Calculated properties

Task: estimate the r2SCAN result for TiPdCu [Pnma].
Answer: ⟨q_Bader⟩(Ti) 1.50 e, ⟨q_Bader⟩(Pd) -1.03 e and ⟨q_Bader⟩(Cu) -0.47 e